[r²SCAN] hexagonal Hf5ZnSb3 in P6_3/mcm, no. 193, (11-22) facet: surface energy = 1.45 J m-2
[HSE06 with spin-orbit coupling] rock-salt lead(II) telluride in Fm-3m, no. 225: offset of the lowest direct bandgap above the fundamental bandgap (HSE06 hybrid functional with spin–orbit interaction) = 0.00 eV, HSE06 energy gap without minus with spin-orbit interaction = 0.96 eV
[HSE06 with spin-orbit coupling where it matters, averaged at 300 K, over all directions] Cu2Ga2Te3Se in C2: avg. m_h* at the HSE06 level = 0.44 m_e
[r2SCAN+rVV10] orthorhombic Cs2CaSe2 in Ibam, no. 72: V/N = 41.0 Å³ per atom
[r²SCAN] LaGaOS2 in Pbcm: bulk modulus B = 85 GPa
[r2SCAN, averaged at 300 K, over all directions] cubic TlPaO3 in Pm-3m, no. 221: average hole effective mass = 0.70 m_e
[r²SCAN] orthorhombic Cs2MnTe2 in Ibam, no. 72, (001) facet (remark: on (001), next to Mn): CH4 dissociated-state energy with the fragments next to each other (r2SCAN meta-GGA) = 0.24 eV
[derived from HSE06, and from the study of self-trapping (r2SCAN, with the carrier's self-interaction removed), with any spin-orbit correction] tetragonal K10O3I4 in I4/mmm, no. 139: computed band gap (including any spin-orbit correction) minus the self-trapped hole level depth = 1.45 eV
[RPBE] FeCoAl in P3m1, (01-12) surface (remark: on the first side of (01−12), next to Al, Co and Fe): RPBE energy barrier for N2 dissociation from the molecularly adsorbed state = 1.51 eV, RPBE activation energy for N2 dissociation from the gas phase = 1.06 eV, final-state energy E_FS for N2 dissociation (adjacent fragments, RPBE) = -1.06 eV, N2 dissociation TS energy (RPBE) = 1.057 eV
[HSE06] orthorhombic Ca2In2O5 in Pnma, no. 62: computed smallest valence-to-conduction band separation at the same k-point = 2.71 eV, computed E_g (with SOC) = 2.71 eV, crystal density = 5.06 g/cm3, E_hull (compound itself excluded from the hull) = 55 meV atom⁻¹
[HSE06] cubic Pr7MoNi8Bi8 in F-43m, no. 216 (remark: 4f moments left out): highest magnetic moment on any atom = 1.22 μ_B, μ_0M_s = 0.06 T
[r²SCAN] hexagonal YPtAs in P6_3/mmc, no. 194, (0001) facet: electron work function = 2.20 eV
[r2SCAN+U] monoclinic CaV3O6 in P2_1/c, no. 14: shear modulus = 84 GPa, E = 217 GPa
[r²SCAN] monoclinic CaCuAs2O7 in P2_1/c, no. 14: elongation of the Wulff polyhedron = 1.1, flatness of the Wulff construction = 1.12, Wulff area fraction of the main facet family = 38 %, mean surface energy of the equilibrium morphology = 0.70 J m-2, ΔE_f (5 nm particle) = -1.631 eV/atom, equilibrium crystal shape (ECS) sphericity Ψ = 0.91
[r²SCAN] monoclinic BaGa2As2 in P2/m, no. 10: total magnetic moment per atom = 0.00 μB per atom
[r²SCAN] trigonal Fe2GaO6 in P321, no. 150: crystal density = 5.53 g/cm3, E_hull (compound itself excluded from the hull) = 148 meV atom⁻¹, cohesive energy = 4.63 eV/atom, electronic density of states at the Fermi level N(E_F) = 0.08 per eV per atom
[HSE06] orthorhombic SrCaGe in Pnma, no. 62: computed energy band gap = 0.87 eV
[the study of adsorption in BEEF-vdW (on RPBE's structures)] L10 iron palladium, (101) facet: standard deviation of the oxygen adsorption energy over the BEEF-vdW ensemble = 0.19 eV
[r²SCAN] Ta2NbRh3 in Pmma, (011) surface: surface energy = 2.49 J m-2
[r2SCANh] monoclinic BaCuS3 in P2_1, no. 4: computed energy band gap = 0.00 eV
[r2SCAN+rVV10] Ta5W in C2/m, (001) surface: surface energy = 3.17 J m-2
[r²SCAN] monoclinic SrYAgS3 in C2/m, no. 12: formation enthalpy = -1.88 eV/atom
[PBEsol] 6H-SrIrO3 in C2/c: crystal density = 8.74 g/cm3, E_hull (compound itself excluded from the hull) = 32 meV atom⁻¹, electronic density of states at the Fermi level N(E_F) = 0.51 per eV per atom
[RPBE] hexagonal Hf3Al3C5 in P6_3/mmc, no. 194, (0001) facet: RPBE E_ads(CO, molecular) = -1.46 eV
[PBEsol] cubic W7Mo24Pt in Fm-3m, no. 225, (210) facet: surface energy = 3.46 J m-2
[r²SCAN] cubic YMgCu4 in F-43m, no. 216: crystal density = 6.62 g/cm3, E_hull (compound itself excluded from the hull) = -33 meV atom⁻¹, cohesive energy = 3.79 eV/atom, electronic density of states at the Fermi level N(E_F) = 0.39 per eV per atom
[r²SCAN] rhombohedral Ba2CuO2Br in R-3m, no. 166: position of the hole polaron level relative to the valence band edge = 1.06 eV, E_ST (hole) = 0.47 eV
[r2SCAN+rVV10] tetragonal SrY2O2 in I4/mmm, no. 139: crystal density = 3.58 g/cm3, E_hull (compound itself excluded from the hull) = 79 meV atom⁻¹, cohesive energy = 5.80 eV/atom, electronic density of states at the Fermi level N(E_F) = 0.39 per eV per atom
[r2SCAN+rVV10] monoclinic BaP2 in P2_1/c, no. 14: crystal density = 4.14 g/cm3, E_hull (compound itself excluded from the hull) = -5 meV atom⁻¹, cohesive energy = 4.12 eV/atom
[r²SCAN] triclinic CuHf15O32 in P1, no. 1, (101) facet: surface energy = 1.44 J m-2
[r2SCAN+rVV10] tetragonal HfZrC2 in P4/mmm, no. 123 (remark: 100% if the elements aren't told apart): Wulff area fraction of the main facet family = 67 %
[r²SCAN] MnP-type molybdenum monoarsenide: total magnetic moment per atom = 0.00 μB per atom